We ran r2SCAN+U+rVV10 on CuMn2O5 [No. 15] and found that its computed least direct gap is 0.88 eV.
We ran DFT-r2SCAN on the N_i defect in Hf2GaC [No. 194] and found that its binding energy of one added N atom is 0.65 eV, its volume that one added N atom takes up is 3.8 Å³ and its change of the cell's net moment with one N atom added is 0.00 μB.
When MgIrGa [No. 24] is calculated with DFT-r2SCAN, the bulk modulus is 139 GPa.
When Bi2OSe2 [No. 129] (scheme: MBD-FI, parts: layers) is calculated with HSE06 without dispersion (on r2SCAN+rVV10's structures), the exfoliation energy in HSE06 without a dispersion term is 9.9 meV/Å².